DFT results

We ran HSE06 on the V_N-V_Si associate in β-silicon nitride in No. 176 (charge +1, spin 1, on the N site with 3 Si at a mean 1.73 Å, about C1 symmetry, nucleus: N with 2 Si at 1.69 to 1.70 Å, with the most spin) and found that its isotropic hyperfine parameter A_iso of ¹⁴N is 20.7 MHz, its b(¹⁴N) in A∥ = a + 2b is 18.0 MHz, its e²Qq/h (¹⁴N) is 5.14 MHz, its nuclear quadrupole coupling asymmetry η is 0.57, its N↑ − N↓ in the atom's Voronoi cell is 0.805 electrons and its atomic s spin population ρ_s (PAW sphere) is 0.025 electrons.

When H_i in α-gallium nitride (charge 0, spin 1/2, about C3v symmetry, nucleus: N with 4 Ga at 1.94 to 1.98 Å and 1 H at 2.14 Å, 2.14 Å from the atom with the most spin, mean of 3 alike) is calculated with DD-PBE0 on HSE06 geometries (remark: this charge is never the stable one), the isotropic hyperfine parameter A_iso of ¹⁴N is 17.9 MHz, the b(¹⁴N) in A∥ = a + 2b is 3.30 MHz, the e²Qq/h (¹⁴N) is 0.18 MHz and the N↑ − N↓ in the atom's Voronoi cell is 0.062 electrons.